{"formula": "rubidium chloride", "sg": "R3m, no. 160", "case": "barium replacing rubidium (BaRb) (site 1 of 2), 1 in 14", "xc": "PBEsol+D3(BJ)", "remark": "doubtful: it includes the strain energy of another functional's geometry", "substitution energy [eV]": 0.91}
{"formula": "InCu4Ca", "sg": "F-43m, no. 216", "case": "zirconium replacing calcium (ZrCa), 1 in 4", "xc": "rVV10", "remark": "doubtful: it includes the strain energy of another functional's geometry", "substitution energy [eV]": 0.14}
{"formula": "Al5Ni2Nb", "sg": "C2/m, no. 12", "case": "cobalt replacing nickel (CoNi), 1 in 8", "xc": "r²SCAN", "substitution energy [eV]": 0.25}
{"formula": "zirconium tritelluride", "sg": "P21/m, no. 11", "case": "iodine replacing tellurium (ITe) (site 1 of 3), 1 in 24", "xc": "rev-vdW-DF2", "remark": "doubtful: it includes the strain energy of another functional's geometry", "substitution energy [eV]": -0.41}
{"formula": "CuGePSe", "sg": "R3m", "case": "Sb substituting for Se, 1 in 13", "xc": "HSE", "remark": "doubtful: it includes the strain energy of another functional's geometry", "substitution energy [eV]": 2.08}
{"formula": "Zr5SnGe2", "sg": "Fmmm", "case": "Ga substituting for Sn, 1 in 4", "xc": "r²SCAN", "substitution energy [eV]": 0.39}
{"formula": "HfNi6Ge4", "sg": "P-6m2, no. 187", "case": "iron replacing nickel (FeNi) (11-fold site), 1 in 18", "xc": "MACE-MPA-0 (machine-learned potential)", "substitution energy [eV]": 0.44}
{"formula": "Cu4BaSe3", "sg": "Cmcm, no. 63", "case": "bismuth replacing selenium (BiSe) (6-fold site), 1 in 12", "xc": "PBEsol+D3(BJ)", "remark": "doubtful: it includes the strain energy of another functional's geometry", "substitution energy [eV]": 1.49}